First-principles data

## ZnMgBr₂I₂ [Pmm2, No. 25]
DFT-LDA results
effective mass of electrons: 0.26 mₑ

## Ga₇P₆As [Imm2, No. 44], -1% uniaxial strain along [100]
DFT-LDA results
remark: doubtful
effective mass of electrons: 0.08 mₑ

## KH₃F₄ [R3̄c, No. 167], +4.5% uniaxial strain along [1-100]
DFT (PBE) results
effective mass of electrons: 0.61 mₑ

## Pb₂Zr₂SSe₅ [Amm2, No. 38]
mBJ results
effective mass of electrons: 0.54 mₑ

## LiCaSb [P4/nmm, No. 129]
DFT (PBE) results
remark: doubtful
effective mass of electrons: 0.18 mₑ

## antifluorite Be₂C, -2.25% uniaxial strain along [111]
DFT (PBEsol) results
effective mass of electrons: 0.30 mₑ

## WMoS₂Se₂ [Pm, No. 6]
DFT-LDA results
remark: doubtful
effective mass of electrons: 0.58 mₑ

## PbCdSSe [P3m1, No. 156]
DFT (PBEsol) results
effective mass of electrons: 0.27 mₑ

## TlSbZr₂O₆ [Amm2, No. 38]
DFT (PBEsol) results
effective mass of electrons: 0.37 mₑ

## MoCrO₆ [Amm2, No. 38], +1.5% biaxial strain in the (001) plane
DFT (PBEsol) results
effective mass of electrons: 1.10 mₑ

## rutile HfO₂
r2SCAN meta-GGA results
effective mass of electrons: 0.76 mₑ

## ZnSnO₂ [P4mm, No. 99]
r²SCAN+rVV10 results
effective mass of electrons: 0.52 mₑ

## Cd₄Zn₂SSe₅ [P3m1, No. 156]
DFT-LDA results
effective mass of electrons: 0.05 mₑ

## hexagonal Ge₂Sb₂Te₅ [P3̄m1, No. 164], -2% uniaxial strain along [11-20]
optB88-vdW results
effective mass of electrons: 0.11 mₑ

## AlB₂N₃ [Cmc2₁, No. 36], +0.8% biaxial strain in the (010) plane
DFT (PBE) results
effective mass of electrons: 0.90 mₑ

## Mg₆SnO₇ [R3̄m, No. 166]
r²SCAN+rVV10 results
effective mass of electrons: 0.65 mₑ